DFT results

monoclinic zirconium dioxide (No. 14), magnesium-vacancy pair (Mg_{Zr}–V_{O}), charge -1, spin 1/2, on the O site with 3 Zr at a mean 2.09 Å, about C1 symmetry, nucleus: Zr with 6 O at 2.04 to 2.26 Å, with the most spin
functional: r²SCAN on HSE06 geometries
remark: not checked against measurements
e²qQ/h (⁹¹Zr): -49.4 MHz

pristine (001) facet of m-HfO₂, surface O atom (bonded to 2 Hf, and to Hf of the adsorbate; 0.1 Å above the adsorbate-free surface's top heavy atom; one of 2 alike) beside intact adsorbed HfCp(NMe2)3, at a coverage of 0.95/nm²
functional: PBEsol ΔSCF on r²SCAN+rVV10 geometries
remark: its lab check passed, but had no case like this; the surface is metastable, as it has a lower form; partly dissociated, with a bond stretched by over 18%; a bond of the surface opens
O 1s binding energy (referenced to the vacuum level of the adsorbate-free surface, calibrated to one measured line): 535.30 eV
O 1s chemical shift referenced to the substrate's own O 1s line: -0.88 eV

amorphous InGaZnO₄ generated with a cooling rate of 3 K/ps, O atom (neighbours Ga at 1.82 Å (which has 4 O), Ga at 2.07 Å (4 O), In at 2.12 Å (6 O); 3.53 Å from the defect) at an O vacancy holding one H (charge -1; as H on metal; the missing O was bonded to 1 In, 1 Ga and 2 Zn; nearest metals Zn at 1.3 Å, Ga at 1.9 Å, Zn at 1.9 Å, In at 2.6 Å and Ga at 3.2 Å)
functional: LAK on r²SCAN geometries
remark: such values missed their lab check; a learned potential made the glass; it may ionize in a larger cell; metals trap two of the electrons, and in HSE06 such forms are almost never as stable as charge +1
¹⁷O quadrupole coupling constant (C_Q): 1.58 MHz
electric field gradient asymmetry parameter: 0.11

calcium-doped Hf₀.₂₅Zr₀.₇₅O₂, antipolar orthorhombic phase (Pbca), 6.25% of cation sites doped, 3.12% of oxygen sites vacant as compensation, no applied stress, one SQS realization with cell contents Zr₂₃Hf₇Ca₂O₆₂
functional: LDA
remark: not checked against measurements
energy relative to the polar orthorhombic Pca2_1 phase: -15.0 meV per formula unit

gas-phase conversion of Mo(CH₂CHCH₂)₄ to Mo(CH₂CHCH₂)₃I via protonolysis by HI with release of CH₃CHCH₂
functional: ωB97X-D3(BJ)
ΔSTS (298 K, 1 bar, singlet, step 1 of 2, vs. separated reactants): -128.1 J/(mol K)
zero-point vibrational energy (ZPVE) of the transition state relative to the separated reactants for singlet step 1 of 2: 1.4 kJ mol⁻¹

HNMe2 adsorbed on hydroxylated α-Al2O3(0001), with 5.1 terminal OH and 5.1 bridging OH per nm², coverage 0.73 per nm², reacted: C2H8N (with H from the surface, unbound)
functional: ωB97M-V//r²SCAN+rVV10
remark: not checked against measurements; other products may be lower
reactive adsorption energy relative to the gas-phase molecule (negative = exothermic): -1.89 eV

α-cristobalite SiO2(101) with 4.9 F per nm², ligand transfer F* + Al(CH3)2(OCH3) → OCH3* + AlF(CH3)2, which hands OCH3 to a top Si atom (originally bonded to 3 O and 1 F), 1.63 nm² cell
functional: r²SCAN+rVV10
new oxygen–silicon bond length in the product: 1.60 Å

Al(CH₃)I* → AlI* + CH₃* on aluminum-terminated D0₂₃-phase ZrAl₃(110)
functional: harmonic transition-state theory on rev-vdW-DF2
remark: this method missed its lab check on barriers
log10 of the rate constant of the forward reaction in s⁻¹ at 200 °C: 8.0
log10 of the rate constant of the forward reaction in s⁻¹ at 300 °C: 8.7
log10 of the rate constant of the forward reaction in s⁻¹ at 400 °C: 9.3
log10 of the reverse rate constant in s⁻¹ at 300 °C, per site at unit coverages: 11.8

Cu (Fm-3m), cleavage through a sheet of Mn on Cu sites in the (111) plane, 6.03 Mn per nm² or 1 per 3 primitive cells of the plane, neutral cell, cut between atomic planes 2.06 Å apart
functional: r²SCAN
unrelaxed E_sep (opening δ = 0.25 Å): 0.277 J m⁻²
unrelaxed E_sep (opening δ = 0.45 Å): 0.689 J m⁻²
unrelaxed E_sep (opening δ = 0.49 Å): 0.776 J m⁻²
unrelaxed E_sep (opening δ = 0.65 Å): 1.123 J m⁻²
unrelaxed E_sep (opening δ = 0.9 Å): 1.610 J m⁻²
unrelaxed E_sep (opening δ = 1.4 Å): 2.309 J m⁻²

monolayer AgAlP₂S₆ in the CuInP₂S₆ structure, P↑, relaxed from a polar initial configuration
functional: PBEsol with spin-orbit coupling
remark: not checked against measurements; it has no polar well
valence band maximum relative to the vacuum above (at M): -5.767 eV
vacuum-aligned CBM at the Gamma point (top-side vacuum reference): -3.738 eV

clean InP(110), surface P atom (bonded to In, and to 3 O of the adsorbate; 0.5 Å above the adsorbate-free surface's top heavy atom) beside reacted RuO4 (split into O3Ru (on In and P) and O (on In and P)), at a coverage of 0.68/nm²
functional: PBEsol ΔSCF on r²SCAN+rVV10 geometries
remark: its lab check passed, but had no case like this; other products may be lower
P 2p3/2 binding energy (referenced to the vacuum level of the adsorbate-free surface, calibrated to one measured line): 137.11 eV
P 2p3/2 chemical shift referenced to the substrate's own P 2p3/2 line: 3.60 eV

reaction Mo(N(CH₃)₂)4* → Mo(N(CH₃)₂)3* + N(CH₃)₂* on Mo(321) precovered with 5.4 Al per nm², slab area 1.67 × 10⁻¹⁴ cm² per cell
functional: RPBE//rev-vdW-DF2
remark: the top lies below the separated reactants or products
ETS relative to the gas-phase reactant: 0.31 eV

bare Pd(111) slab, surface Pd atom (bonded to 9 Pd, and to Al of the adsorbate; level with the adsorbate-free surface's top heavy atom; one of 3 alike) beside reacted AlEt3 (split into C2H5Al (on Pd) and 2 × C2H5 (on Pd)), at a coverage of 0.95/nm²
functional: r²SCAN ΔSCF on r²SCAN+rVV10 geometries
remark: its lab check passed, but had no case like this; other products may be lower
binding energy of the Pd 3d5/2 photoemission line (zero at the Fermi level, calibrated using one measured line): 335.48 eV
Pd 3d5/2 chemical shift referenced to the substrate's own Pd 3d5/2 line: 0.40 eV
Pd 3d5/2 BE shift from the substrate line (initial-state part only): -0.09 eV
final-state (screening) contribution to the Pd 3d5/2 binding energy shift from the substrate line: 0.49 eV

V_N carrying 2 extra H atoms near the Al₂O₃/GaN(0001) heterointerface, 1.5 Å inside GaN from interface 1, Al₂O₃/GaN on the (0001) Ga face
functional: r²SCAN
remark: one site in one model; the passivant doesn't stay bonded at the defect; the defect moves or rebonds away from this site; its depth differs with its charge; this method missed its lab check
oxygen-hydrogen bond length, charge state +3: 0.969 Å
harmonic O-H stretching-mode wavenumber (q = +3): 3700 cm-1
O-H stretching-mode wavenumber including anharmonicity, charge state +3: 3527 cm-1
harmonic O-D stretch wavenumber at charge state +3: 2694 cm-1
anharmonic O–D stretching-mode wavenumber (q = +3): 2601 cm-1

free-standing (101) slab of monoclinic (P21/c) Hf₀.₅Zr₀.₅O₂ with 8 cation layers, Hf/Zr in alternate layers, double-sided adsorption, 3 H₂O per side, cell area 41 Å²
functional: LDA on r²SCAN+rVV10 geometries
remark: not checked against measurements
E_rel w.r.t. monoclinic P21/c bulk and H₂O(g) at 0 K: -71.2 meV per cation

SiC (silicon carbide) (No. 186), C_i at the Si core of the vacancy-type Frank partial, 4H polytype, b = 1/4[0001], u = ⟨11-20⟩, stacking-fault plane (0001), lowest-energy core model found, linear defect density 1 per 12.3 Å
functional: HSE06 on r²SCAN geometries
remark: the same calculation in r2SCAN missed its lab check in Si; may include the metastable core's own relaxation
Eb to the dislocation (q = 0, Eb > 0 attractive): 5.70 eV
Eb to the dislocation (q = +2, Eb > 0 attractive): 5.41 eV
Eb to the dislocation (q = -1, Eb > 0 attractive): 6.28 eV

Si–N bond cleavage in the silicon nitride cluster model Si(NHSiH₃)F₂-NHSiH₃ by F⁻ with NH₄⁺ in aqueous solution, associative (A) path, second alternative to the lowest found, 3 added explicit waters, 1 M preassembled etchant
functional: LC-ωPBE-D3(BJ)/SMD//B3LYP-D4
remark: this method missed its lab check; ωB97M-V's Si-N barriers are far below those from measured etch rates
activation free energy at 25 °C (largest rise from the reactants or any earlier minimum): 54.0 kJ mol⁻¹

OH-terminated β-Ga₂O₃(010) with 5.8 terminal and 5.8 bridging hydroxyls per nm², surface O atom (bonded to 2 Ga, and to Ga of the adsorbate; 2.1 Å below the adsorbate-free surface's top heavy atom) beside the adsorbed product of the step O-GaMe2* → O-Ga(CH2)* + CH4 (earlier: GaMe3 binds at O-H and loses Me as CH4), at a coverage of 0.73/nm²
functional: HSE06 ΔSCF on r²SCAN+rVV10 geometries
remark: its lab check passed, but had no case like this; the product may have lower forms
O 1s binding energy (referenced to the vacuum level of the adsorbate-free surface, calibrated to one measured line): 535.88 eV
O 1s chemical shift referenced to the substrate's own O 1s line: 0.12 eV

bixbyite indium(III) oxide, bromine substituting for oxygen, overall spin moment 1 μB when the defect charge is +2, 0 μB when it is +1
functional: DD-r²SCAN
remark: the host itself traps this carrier about as well
transition level ε(2+/+) measured from the VBM: 0.85 eV
transition level ε(2+/+) measured down from the CBM: 2.67 eV

reconstructed, F-bearing fluorinated wurtzite ZnO(10-10) surface with 6.0 HF/nm² adsorbed, reaction HF(g) → HF(surface, split or whole), periodic surface cell, 1.34 nm² in area
functional: HSE06//r²SCAN+rVV10
remark: not checked against measurements; a rebuilt layer, which a real surface needn't reach
mean ΔE_rxn from zero up to this coverage: -0.82 eV
average reaction energy from 4.5 per nm² to this coverage: -1.28 eV

wurtzite gallium nitride (No. 186), boron-beryllium pair (B_{Ga}–Beᵢ), charge 0, C1 but nearly Cs symmetry, local vibrational mode: the 5th highest of 13, shared by the defect's Be and B
functional: r²SCAN
harmonic wavenumber: 815 cm-1
ω_harm (defect B: ¹¹B → ¹⁰B): 822 cm-1
harmonic vibrational frequency with one ¹⁴N atom 1.65 Å from the defect's Be replaced by ¹⁵N: 809 cm-1

wurtzite aluminum nitride, calcium-sulfur pair (Ca_{Al}–S_{N}), charge +1, spin 1/2, about Cs symmetry, nucleus: Al with 4 N at 1.86 to 1.90 Å, 1.9 Å from the atom with the most spin, mean of 2 alike
functional: r²SCAN on HSE06 geometries
remark: the sign means little, as η is near 1
²⁷Al quadrupolar coupling constant: 5.00 MHz

amorphous In-Zn oxide (In:Zn = 5:1), In atom (bonded to 5 O at 2.12 to 2.22 Å), defect-free, quenched sample 4
functional: HSE06 on r²SCAN geometries
remark: such values missed their lab check, which had only other elements; a learned potential made the glass
¹¹⁵In nuclear quadrupole coupling constant (C_Q): 213 MHz

MgZnO₂, Pmc2₁ phase, with 3.12% of O replaced by H (1.3 × 10^21 cm^-3), ordered alloy, periodic array of neutral dopants, site beside 2 Mg and 2 Zn, at the undoped r2SCAN lattice, site symmetry m, no spin-orbit coupling
functional: HSE06 on r²SCAN geometries
remark: not checked against measurements; another form is close in energy, and other methods may prefer it
n/ND: 1